Simulation summary

Ti2Mo2S7Te (P3m1), neutral Te antisite on the S site (TeS) (site 6 of 7), 36-atom cell, from the pure elements by r2SCAN+D3(BJ) -> formation energy E_f 1.22 eV
Ca3PdIn3Ge2 (P31m), neutral In vacancy defect (VIn), 27-atom cell, from the pure elements by r²SCAN -> formation energy E_f 1.58 eV